Computed values

Formula  Case  Functional  Remark  Result
SiO2(101) surface (α-cristobalite) bearing 4.9 OH/nm² as single silanols  reaction O-Mg(C5H5)* + NH3 → O-Mg(NH2)* + CpH (co-reactant's ligand exchange; following O-H* + MgCp2 → O-Mg(C5H5)* + CpH; the grafted Mg is bonded to one O and one OH of the surface), periodic surface cell, 1.63 nm²  transition-state theory on RPBE//r2SCAN+rVV10  r2SCAN+rVV10 missed its lab check on barriers  log10 of the rate constant of crossing the barrier in s⁻¹ (from the adsorbed state, 400 °C) 4.9
clean vicinal Si(001)-2×1 with rebonded SB steps  reaction Si3H8(g) → SiH(SiH3)2* + H* (dissociative adsorption) at the two atoms of the upper terrace's last dimer (bare Si and bare Si), periodic surface cell, 4.73 nm²  transition-state theory on rev-vdW-DF2//r2SCAN+rVV10  r2SCAN+rVV10 missed its lab check on barriers; the steps were kept buckled, though a level form with spins is lower in some methods  log10 of the rate constant of crossing the barrier in s⁻¹ (from the adsorbed state, 800 °C) 10.4; log10 of the rate constant of crossing the barrier in s⁻¹ (from the adsorbed state, 1000 °C) 10.7
Si(001)-2×1 with H termination  reaction GeH3SiH3(g) + H* → GeH3* + SiH4(g) (exchange with a surface group; the molecule's Ge atom gives one of its own H atoms to the leaving group, and takes the surface's) at a surface Ge atom next to Ge, slab area 2.36 nm² per cell  transition-state theory on HSE06-D3(BJ)//r2SCAN+rVV10  not checked against measurements  log10 of the rate constant of crossing the barrier in s⁻¹ (from the adsorbed state, 800 °C) 5.8; log10 of the rate constant of crossing the barrier in s⁻¹ (from the adsorbed state, 1000 °C) 7.0
unpassivated Ge(100) p(2×2) surface with buckled dimers  reaction MoO2Cl2 → MoO2Cl* + Cl* (dissociative adsorption), periodic surface cell, 1.28 nm²  transition-state theory on r2SCAN+rVV10  this method missed its lab check on barriers  log10 of the rate constant of crossing the barrier in s⁻¹ (from the adsorbed state, 100 °C) 11.0; log10 of the rate constant of crossing the barrier in s⁻¹ (from the adsorbed state, 200 °C) 11.4; log10 of the rate constant of crossing the barrier in s⁻¹ (from the adsorbed state, 300 °C) 11.6; log10 of the rate constant of crossing the barrier in s⁻¹ (from the adsorbed state, 400 °C) 11.8